Within rev-vdW-DF2, the bond scission of adsorbed CH3CH(CH3)CH2CH(CH3)CH3 that gives CH3CH(CH3)CH2C(CH3)CH3* and H* on ruthenium (10-15) (remark: this method missed its lab check) is found to have an activation barrier from the adsorbed reactant of 0.58 eV and an energy of the transition state relative to the gas-phase reactant of -0.50 eV. Within RPBE//rev-vdW-DF2, the formation of C* and O* from CO* on the Mo(110) facet with O preadsorbed at an areal density of 10.7 nm⁻² (1.12 nm² cell) (remark: the layer has a lower arrangement that the search missed; the layer rearranges into a higher form than its reference, and a lower one may exist) is found to have an activation barrier from the adsorbed reactant of 1.67 eV, a reverse activation barrier from the separately adsorbed products of 2.56 eV and an energy of the transition state less that on the clean surface, both relative to the gas of 0.84 eV. the reaction C2H4* → CH2CH* + H* on Ir(111) precovered with 7.8 CH per nm² (1.03 nm² cell) was studied in rev-vdW-DF2 (remark: this method missed its lab check on clean surfaces' barriers), where its activation barrier from the adsorbed reactant equals 0.52 eV, its reverse activation barrier from the separately adsorbed products equals 0.49 eV and its energy of the transition state less that on the clean surface, both relative to the gas equals 0.62 eV. Within RPBE//rev-vdW-DF2, breakdown of CH3CH2C(C)(O)CHCHC already adsorbed on rhodium (211) into CH3CH2C(O)CHCHC* and adsorbed C is found to have an activation barrier from the adsorbed reactant of 0.84 eV. the bond scission of adsorbed SiCl3OH that gives SiCl3* and OH* on Si-terminated MoSi2(112) with the tetragonal crystal structure was studied in optB88-vdW//rev-vdW-DF2 (remark: the same calculation in rev-vdW-DF2 missed its lab check), where its activation barrier from the adsorbed reactant equals 0.78 eV and its energy of the transition state relative to the gas-phase reactant equals 0.14 eV.